DFT results

PBEsol predicts that the (001) surface of pyrite-type FeTe2 (space group Pa-3) (9.3 Å film) has an ionization potential (IP) of 4.60 eV. BLYP gives the Pd2Ni6N (111) surface (space group Fm-3m, no. 225) (16.9 Å film) a WF of 4.61 eV. HSE12s predicts that the SrSnS2 (010) surface (space group P21/m, no. 11) (10.4 Å film) has a theoretical energy band gap of 0.94 eV. HSE06 predicts that IrNi2Sb6 (space group P-31m, no. 162) has a near-Fermi-level density of states (DOS, window half-width ≈ 0.2 eV) of 0.235 states/eV per atom. PET-OMat-S (machine-learned potential) predicts that ScHf4Zn5 (space group P4/mmm) has a lowest ω_opt(Γ) (< 0 if imaginary) of 49.66 cm^-1. HSE06 gives a Na_Mg center in beta-NaFeO2-type magnesium silicon nitride (1 in 8) a theoretical maximum bandgap in the neighbourhood of the Fermi energy of 3.865 eV, a theoretical E_LUMO − E_HOMO of 1.084 eV, a M_tot per cell of 1 μB and a maximum site-projected spin moment of 0.471 μB. As measured, undoped MgSiN2 (Pna21) has a band gap of 5.6 eV (X-ray emission and absorption). HSE06 gives a Se_Sb center (site 4 of 5) in In7PAsSb5 (space group P1, no. 1) (1 in 10) (remark: doubtful: it includes the strain energy of another functional's geometry) a substitutional energy of -0.12 eV. HSE06 gives Pd substituting for Si in FeSi-type RuSi (space group P213) (12.5% Pd) a theoretical E_LUMO − E_HOMO of 0.059 eV. HSE06 predicts that MgNb2C (space group Cm) has a bulk elastic modulus of 138 GPa. optPBE-vdW gives a Hf_Ta center in TaIrSi (space group Pnma, no. 62) (1 in 8) (remark: doubtful: it includes the strain energy of another functional's geometry) a substitutional energy of -0.92 eV. HSE06 predicts that BeGaSiN3 (space group Cc, no. 9) has an enthalpy of formation of -1.06 eV/atom. PBE0 predicts that Al5NP4 (space group I-4, no. 82) has a theoretical energy band gap of 2.90 eV.